Computed values

P at the grain boundary of a Σ5 (001) twist bicrystal of fcc Cu, 1.56 solute atoms per nm² / RPBE (remark: the same calculation in r2SCAN missed its lab check) / ΔE_seg of the lowest-energy segregation site vs. the most stable bulk Cu site (negative = favourable) -0.44 eV